Q: What does r2SCAN give for K2NaFeO3 in Cmme?
A: The antiferromagnetic-to-paramagnetic transition temperature is 140 K, the mean-field ordering temperature is 821 K, the Weiss temperature is -816 K, the width of the magnon spectrum is 90 meV, the speed of the fastest magnons is 42 km s⁻¹ and the lowest magnon velocity is 8.5 km s⁻¹.

Task: estimate the r2SCAN result for PdSnSe in P213.
Answer: opaque-surface solar absorptance α_sol 48 %, VLT (10 nm film) 22 % and mean interband ε″ (800–2500 nm) 25

Task: estimate the r2SCAN result for CaIrAl4 in Pmma.
Answer: N(EF) with SOC 0.25 per eV per atom and binding energy per atom relative to free atoms (SOC included) 4.45 eV per atom

Task: estimate the r2SCAN result for CaY2Si6 in P6/mmm.
Answer: 4d orbital population per Y atom (occupied states) 2.3, DOS-weighted average of E − EF over occupied Y 4d states -2.90 eV, 3p orbital population per Si atom (occupied states) 3.0 and DOS-weighted average of E − EF over occupied Si 3p states -4.32 eV

Q: What does r2SCAN give for K2Zn3SiAs4 in C222?
A: The energy above hull (E_hull) is 30 meV per atom, the cohesive energy Ec is 2.67 eV per atom and the volumetric mass density is 4.29 g/cm³.

Q: What does r2SCAN give for Na5Nd4Si4O16F in I-4?
A: The ⟨V_Bader⟩(Na) is 9.0 Å3, the ⟨V_Bader⟩(Nd) is 15.7 Å3, the ⟨V_Bader⟩(Si) is 2.8 Å3, the ⟨V_Bader⟩(O) is 16.1 Å3 and the ⟨V_Bader⟩(F) is 12.7 Å3.

Task: estimate the r2SCAN result for Y2AgHg in Fm-3m.
Answer: electronic DOS at the Fermi energy 0.75 per eV per atom

Task: estimate the r2SCAN result for Ti2Ta3Nb in P21/m.
Answer: nearest-neighbour Ti–Nb distance 2.80 Å, nearest-neighbour Ti–Ta distance 2.81 Å and Ta–Ta nearest-neighbor distance 2.82 Å

Task: estimate the r2SCAN result for Sc7Sn3 in Immm.
Answer: magnetization 0.31 T and degree of spin polarisation at the Fermi energy 38 %

Q: What does r2SCAN give for HfRhCuGa in F-43m?
A: The imaginary part of the interband dielectric function at 3 eV is 23 and the imaginary part of the interband dielectric function at 5 eV is 16.

Task: estimate the r2SCAN result for ScZnGe in P63/mmc.
Answer: elastic constant C11 194 GPa, elastic constant C12 69.5 GPa, elastic constant C13 54.0 GPa, elastic constant C33 104 GPa and elastic constant C44 68.2 GPa

Q: What does r²SCAN+U give for CsLaCuO3 in C2/m?
A: The absolute value of the nuclear quadrupole coupling constant of lanthanum is 40.1 MHz, the highest La NQR frequency is 8.57 MHz, the copper electric field gradient (Vzz) is 2.39 ×10²¹ V/m², the quadrupole asymmetry parameter for copper is 0.05, the absolute value of the nuclear quadrupole coupling constant of copper is 12.7 MHz and the highest Cu NQR frequency is 6.36 MHz.

Q: What does r²SCAN+rVV10 give for Ac3AlS6 in Cmc21?
A: The energy above hull (E_hull) is 23 meV per atom, the cohesive energy Ec is 5.62 eV per atom, the volumetric mass density is 5.30 g/cm³ and the ΔEf with SOC is -2.247 eV per atom.

Q: What does HSE06 give for HgV2O2F8 in P-1?
A: The calculated minimum direct band gap is 4.88 eV, the calculated band gap with SOC is 4.78 eV and the calculated smallest direct gap including spin–orbit coupling (SOC) is 4.78 eV.

Task: estimate the r2SCAN result for Ba8Ga2Sn in C2/m.
Answer: ⟨V_Bader⟩(Ba) 38.4 Å3, ⟨V_Bader⟩(Ga) 56.3 Å3 and ⟨V_Bader⟩(Sn) 67.6 Å3

Task: estimate the r2SCAN result for Y3ScMg4 in P4/mmm.
Answer: scandium electric field gradient (Vzz) 0.43 ×10²¹ V/m², quadrupole asymmetry parameter for scandium 0.00, absolute value of the nuclear quadrupole coupling constant of scandium 2.27 MHz and highest Sc NQR frequency 0.486 MHz